Computed values

Compound & System & Functional & Remark & QCC C_Q for Zn-67 [MHz] \\
\hline
amorphous 1:3:6 indium-gallium-zinc oxide & Zn atom (bonded to 4 O; 2.52 Å from the defect) at an O vacancy holding one H (charge -1; as H on metal; the missing O was bonded to 2 Ga and 1 Zn; nearest metals Ga at 1.7 Å, Zn at 1.9 Å, Ga at 2.5 Å, Zn at 3.2 Å and Ga at 3.3 Å) & HSE06 on r²SCAN geometries & such values missed their lab check; a learned potential made the glass; it may ionize in a larger cell; metals trap two of the electrons, and in HSE06 such forms are almost never as stable as charge +1; the sign means little, as η is near 1 & -35.6 \\